## Al4CdSb4S(11-20) surface (R3m)
r²SCAN+rVV10 results
valence band maximum below the vacuum level: 5.24 eV

## OsMoV2 (Fm-3m)
r²SCAN results
bulk modulus B: 280 GPa

## Pa2NdO6 (P-3m1)
HSE06 results
average volume per atom: 13.7 Å^3/atom

## calcium metaplumbate (CaPbO3) (P-1), (111) facet
r²SCAN results
valence band maximum below the vacuum level: 6.59 eV

## NbLi2O3 (Immm)
r²SCAN results
enthalpy of formation: -2.54 eV/atom

## ZrMn4Al8 (I4/mmm)
r²SCAN results
bulk modulus B: 111 GPa

## La2MgSnO6 (P21/c)
HSE06 results
total magnetic moment per atom: 0.00 μB/atom

## Zn2SeS (P-4m2)
derived from HSE06, and from the study of doping limits (r²SCAN+rVV10, against HSE06's band edges) results
width of the Fermi-level window between the doping limits: 3.21 eV

## In32GeP31 (P-43m)
r²SCAN+rVV10 results
enthalpy of formation: -0.33 eV/atom

## Ce3GeO8 (I-42m)
r²SCAN (on a learned potential's structures, which DFT didn't relax again where its forces were small, with any size correction from that potential's own relaxations) results
3D migration barrier of interstitial H: 0.75 eV

## LiLa12Ag3Ge4S28 (P3)
r²SCANh results
calculated bandgap: 2.90 eV

## Pd3K2Se4 (Fddd)
HSE06 results
calculated bandgap: 1.46 eV

## Mo2Ta(103) surface (I4/mmm)
r²SCAN results
γ_surf: 3.04 J m⁻²

## LaPd2Au4 (I4/mmm)
r²SCAN results
enthalpy of formation: -0.56 eV/atom

## DyCuGa (C2/m)
r²SCAN results
remark: 4f moments left out
total magnetic moment per atom: 0.00 μB/atom

## Y11Al20WO48 (F222)
r²SCAN results
average volume per atom: 10.7 Å^3/atom

## SnHgAg2Se2S2 (C2)
HSE06 with spin-orbit coupling where it matters, averaged at 300 K, over all directions results
average hole effective mass (HSE06): 0.85 m₀

## AlFe8Sc3 (P3m1)
r²SCAN results
maximum local magnetic moment: 2.54 μ_B
volume magnetization μ0M: 0.00 T
absolute spin polarisation at the Fermi level: 0.00 %
magnetic energy difference ΔE = E_other − EFM (lowest-energy other order): -5 meV per magnetic atom

## PdLaGe2 (Cmcm), neutral V(Pd) center
r²SCAN results
total magnetic moment change ΔM upon vacancy formation: 0.00 μ_B

## Sr2Mn(PO4)(P2O7) (P21/c)
r²SCAN+U results
bulk modulus B: 68 GPa

## Al5Ge(111) surface (Cmmm)
PBEsol results
γ_surf: 0.96 J m⁻²

## BiZrMg(001) surface (P4/nmm)
r²SCAN results
γ_surf: 0.51 J m⁻²

## AlCuEr2(331) surface (Fm-3m)
r²SCAN+rVV10 results
γ_surf: 1.43 J m⁻²

## ilmenite-type MnZnO3(0001) surface
r²SCAN+U results
γ_surf: 0.65 J m⁻²